DFT results

When Zn$_2$Mo$_3$O$_8$ (space group P6$_3$mc) is calculated with r2SCAN+U, the density is 6.35 g/cm³ and the energy above competing phases is 94 meV/atom.
When Li$_2$CuAl$_2$ (space group R$\bar{3}$m) is calculated with r²SCAN, the shear modulus is 64 GPa and the Young's modulus is 147 GPa.
When NbCoRu (space group P63/mmc) is calculated with r²SCAN, the volume is 13.7 Å³/atom.
We ran r²SCAN on Li$_5$Cu$_2$Ni$_3$O$_{10}$ (space group P$\bar{1}$) and found that its bulk modulus is 140 GPa.
When the (001) surface of TaSiAs (space group P4/nmm) is calculated with RPBE, the adsorption energy of O by RPBE is 1.63 eV, the adsorption energy of CO by RPBE is -0.26 eV and the adsorption energy of O less that of CO by RPBE is 1.89 eV.
We ran r²SCAN on Zr$_4$Cu$_3$As$_8$ (space group P$\bar{4}$m2) and found that its net moment is 0.00 μB/atom.
We ran r2SCAN+U on Sr$_7$Cu$_8$TiO$_{16}$ (space group I4/mmm) and found that its shear modulus is 66 GPa and its Young's modulus is 170 GPa.
When Fe$_5$AlSi$_4$ (space group P4/mmm) is calculated with r²SCAN, the energy of the cheapest swap of two unlike atoms is -0.54 eV.